Computed values

Compound  System  Method  Work function [eV]
Pt8Al  (100) film, about 8 Å thick ({110} on the underlying cubic axes), with Pd for the outermost Pt  HSE  4.76